Task: estimate the DFT (PBEsol) result for the band of the O-H stretch of OH bonded to Hf (the 2nd highest in wavenumber of 3 such; one mode per cell) at the reacting site before the step Hf-O-H* + ZnEt2 → Hf-O-ZnEt* + C2H6 (earlier: HfCl4 binds at O-H and loses Cl as HCl, then H2O replaces the grafted group's Cl with OH, releasing HCl (three times)) on alpha-cristobalite SiO2 (101) surface carrying 4.9 × 10¹⁴ single silanols/cm² (1.6 nm² cell) (remark: not checked against measurements).
Answer: IR intensity per cell from the dynamic dipole normal to the surface 0.9 km/mol